Computed values

Bi at the Σ9 (111)/(-1-15)[1-10] asymmetric tilt grain boundary in fcc Cu (one solute atom per 1.00 nm²) was studied in r2SCAN (remark: not checked against measurements), where its ΔE_seg,FS from substitutional bulk Cu, minimum-energy site on either fracture surface, negative if bound equals -3.10 eV.